Calculated properties

## rhombohedral RhCo (R-3m, no. 166), (0001) biaxial strain, ε = -3%
CHGNet 0.3.0 (machine-learned potential) results
energy relative to the unstrained cell: 31.48 meV/atom
mean in-plane stress, positive in tension: -14.78 GPa